Simulation summary

Q: What does r²SCAN give for UBiTe(100) [P4/nmm, No. 129] (film 4.3 angstroms in thickness) (remark: doubtful: it includes the strain energy of another functional's geometry)?
A: The surface energy is 0.45 J/m2.

Task: estimate the PBEsol+D3(BJ) result for In2Al(001) [C2/c, No. 15] (film 13.3 angstroms in thickness) (remark: doubtful: it includes the strain energy of another functional's geometry).
Answer: surface energy 0.95 J/m2

Task: estimate the HSE result for the (11-20) surface of BaNi2Ge [R-3m] (8.2 Å film) (remark: doubtful: it includes the strain energy of another functional's geometry).
Answer: surface energy 0.97 J/m2

Q: What does EAM (force field) give for Pt2Ag3(10-11) [R-3m, No. 166] (film 9.6 angstroms in thickness)?
A: The surface energy is 1.55 J/m2.

Task: estimate the HSE result for GdPdTl(10-10) [P-62m, No. 189] (film 20.0 angstroms in thickness) (remark: doubtful: it includes the strain energy of another functional's geometry).
Answer: surface energy 1.19 J/m2

Task: estimate the MACE-MPA-0 (machine-learned potential) result for Ta2RuNiSi2(11-20) [R3m, No. 160] (film 10.2 angstroms in thickness).
Answer: surface energy 2.10 J/m2

Q: What does optB88-vdW give for BaInP(100) [Pnma, No. 62] (film 7.6 angstroms in thickness) (remark: doubtful: it includes the strain energy of another functional's geometry)?
A: The surface energy is 0.86 J/m2.

Q: What does r2SCAN+D3(BJ)-ATM give for Ba2Cu2BiS5(010) [C2/m, No. 12] (film 8.1 angstroms in thickness)?
A: The surface energy is 0.63 J/m2.